According to HSE06@PBE, a (11-20) slab of alpha-AlLiO2 (thickness t = 5.7 Å) has an electron affinity of 2.17 eV. At the HSE06@PBE level, the (11-20) surface of wurtzite AlP in P63mc (9.7 Å film) shows an electron affinity of 3.65 eV. At the DFT (PBEsol) level, a (1 0 0) slab of Al3As2Bi in I-4m2 (thickness t = 4.2 Å) shows an electron affinity of 3.62 eV. At the HSE06@PBE level, a (1 1 0) slab of chalcopyrite InLiSe2 (thickness t = 8.4 Å) shows an electron affinity of 3.87 eV. At the DFT (r2SCAN) level, a sheet of PbO shows an electron affinity of 1.83 eV. At the PW91 level, the (110) surface of Pb5SSe4 in I4/mmm (6.1 Å film) shows an electron affinity of 3.07 eV. At the HSE06@PBE level, a (1 0 0) slab of ZnHgMgTe3 in Imm2 (thickness t = 8.9 Å) shows an electron affinity of 3.59 eV. At the DFT (LDA) level, a (0 1 0) slab of Au2O3 in Fdd2 (thickness t = 9.6 Å) shows an electron affinity of 6.70 eV. At the r2SCAN+rVV10 level, a (1 0 0) slab of ordered Si0.5Sn0.5 in Ama2 (H-passivated thin film, t = 6.3 Å) shows an electron affinity of 3.38 eV. At the DFT (PBEsol) level, a sheet of InCl shows an electron affinity of 2.57 eV. According to DFT (PBE), a (0 0 1) slab of B1 GaN (thickness t = 8.4 Å) has an electron affinity of 4.25 eV. In the lab, GaN (wurtzite, P63mc) shows an electron affinity of 4.1 eV (298 K). At the DFT (PBEsol) level, the (0001) surface of SnO2 in P3121 (10.4 Å film) shows an electron affinity of 5.63 eV. In the lab, SnO2 (P42/mnm) shows an electron affinity of 4.45 eV. At the PW91 level, a freestanding sheet of PtSnS4 in P2/m (2-layer slab) shows an electron affinity of 4.76 eV. At the DFT (LDA) level, a freestanding sheet of BiSbS3 in C2/m (1L) shows an electron affinity of 5.06 eV. According to DFT (PBE), the (11-20) surface of InGaNAs in P3m1 (7.6 Å film) has an electron affinity of 4.56 eV. According to HSE06@PBE, a (10-11) slab of InLuO3 in R-3 (thickness t = 9.2 Å) has an electron affinity of 3.09 eV. At the PBE+D3 level, a (0001) slab of beta-Ge3N4 in P63/m (thickness t = 7.8 Å) shows an electron affinity of 5.08 eV. According to DFT (PBEsol), a (10-10) slab of Pb6S5Se in P-3m1 (thickness t = 11.1 Å) has an electron affinity of 4.12 eV. According to DFT (PBE), a sheet of Ga2SeS in P63mc (3 layers) (remark: doubtful) has an electron affinity of 4.50 eV. At the DFT (r2SCAN) level, the (001) surface of CsI in Fm-3m (3.8 Å film) shows an electron affinity of 0.95 eV. Measurements on CsI (Pm-3m) find an electron affinity of 0.1 eV. At the PBE+D3(BJ) level, a freestanding sheet of TiHf3SSe7 in Cm (1L) shows an electron affinity of 5.17 eV. According to HSEsol, a (1 0 0) slab of AlGa2Sb3 in Imm2 (thickness t = 8.8 Å) has an electron affinity of 3.79 eV. At the DFT (LDA) level, the (110) surface of zinc-blende InAs in F-43m (8.8 Å film) shows an electron affinity of 4.30 eV. In the lab, it shows an electron affinity of 4.9 eV (single crystal, (110) face, photoelectric threshold minus gap). According to DFT (PBEsol), the (10-10) surface of HgCdS2 in P63mc (3.6 Å film) has an electron affinity of 4.35 eV.